Simulation summary

amorphous Ga-Zn oxide (Ga:Zn = 5:1), Ga atom (with a share of the trapped electrons; neighbours O at 1.88, 1.90 and 1.97 Å; nearest metal Ga at 2.49 Å; 1.21 Å from the defect) at an O vacancy (charge 0; the missing O was bonded to 3 Ga; nearest metals Ga at 1.2 Å, Ga at 1.7 Å, Ga at 2.6 Å, Ga at 3.1 Å and Ga at 3.1 Å) by HSE06 on r2SCAN geometries (remark: such values missed their lab check; a learned potential made the glass; includes a lasting rearrangement of the glass) => quadrupole coupling C_Q of ⁷¹Ga 27.3 MHz, field-gradient asymmetry η 0.73